Calculated properties

r2SCAN+rVV10 predicts that a top Y atom (originally bonded to 5 O) carrying 1 acnac (the surface has 1 H on its O atoms; acnac = 4-iminopent-2-en-2-olate) on bare bixbyite Y2O3(111) (1.94 nm² cell) (remark: a state may be metastable) has a Bader charge of the Y atom of 2.22 e, a total Bader charge of the ligands of -0.84 e, an outward displacement of the Y atom of 0.05 Å, a length of the Y atom's shortest bond to the surface of 2.20 Å and a number of the Y atom's remaining bonds to the surface of 5.
r2SCAN+rVV10 predicts that Y on Al's site in In3AlAs4 (P-43m) (an ordered alloy) has a Bader charge of the Y atom (defect charge 0) of 1.82 e.
DFT (r2SCAN) gives Y on Si's site in Si2ON2 (Cmc21) a Bader charge of the Y atom (defect charge +3) of 2.18 e and a Bader charge of the Y atom (defect charge -1) of 2.11 e.
DFT (r2SCAN) predicts that Y$_{\mathrm{Si}}$ in diamond cubic Si (Fd$\bar{3}$m, no. 227) (remark: may be far off, from a poor partition) has a Bader charge of the Y atom (defect charge +1) of 1.59 e, a Bader charge of the Y atom (defect charge 0) of 1.62 e and a Bader charge of the Y atom (defect charge -1) of 1.64 e.
DFT (r2SCAN) gives Y$_{\mathrm{Li}}$ in trigonal LiNbO$_3$ a Bader charge of the Y atom (defect charge +2) of 2.23 e.
r2SCAN+rVV10 gives Y$_{\mathrm{Ge}}$ in α-GeTe a Bader charge of the Y atom (defect charge +1) of 1.81 e.